Calculated properties

Co2PdNi2 in No. 12
functional: PET-OMat-S (machine-learned potential)
remark: without LO-TO splitting
maximum zone-center phonon frequency (no LO-TO splitting): 258 cm-1

PbHfSe3 in Amm2
functional: TASK
m_e*: 0.47 m0

Pd4Cu3Ga in Fmmm
functional: PET-MAD-S 1.6 (machine-learned potential)
V/N: 13.4 Å3/atom

Mg4AlGaO7 in No. 194
functional: SevenNet-0 (machine-learned potential)
remark: without LO-TO splitting
maximum zone-center phonon frequency (no LO-TO splitting): 699 cm-1

CeNi2In in Fm-3m
functional: SevenNet-0 (machine-learned potential)
V/N: 17.8 Å3/atom

Ba9Ge4O in I4/m
functional: r²SCAN
formation energy per atom: -0.93 eV atom⁻¹

Cd2Mg3S3Se2 in Imm2, -1.6% biaxial strain in the (010) plane
functional: r²SCAN
directionally averaged hole effective mass (harmonic mean): 0.552 m0
strain energy: 3.621 meV atom⁻¹
average in-plane stress (tensile positive): -1.368 GPa

BaTiRuO6 in No. 162, at a pressure of 1.5 GPa
functional: GGA-PBEsol
density of states within about 0.4 eV of the Fermi energy: 0.749 states/eV per atom

TiCuAl2 in P4/mmm, on the lattice of TiPtAl2
functional: GGA-PBEsol
bulk modulus K: 102 GPa

Ag7Tl in No. 225
functional: r2SCAN+rVV10
formation energy per atom: 0.05 eV atom⁻¹

CeNiAl2 in No. 63
functional: GGA-PBEsol
density of states within about 0.2 eV of the Fermi energy: 2.127 states/eV per atom
spin polarization near the Fermi level: 61.10 %
maximum local spin moment: 0.451 Bohr magnetons

CuIn6Sb2 in No. 190
functional: r²SCAN
formation energy per atom: 0.07 eV atom⁻¹

GdAlH6 in No. 166
functional: sX-LDA
maximum local spin moment: 6.885 Bohr magnetons

Ti4Ru5Al in No. 123
functional: OFR2
remark: doubtful: it includes the strain energy of another functional's geometry
formation energy per atom: -0.79 eV atom⁻¹

MoTlOF2 in No. 123, P4/mmm-type ordering
functional: HSEsol
calculated band-gap energy: 0.00 eV

Mg2TiO4 in No. 74, at a pressure of 8 GPa
functional: HSE
V/N: 10.2 Å3/atom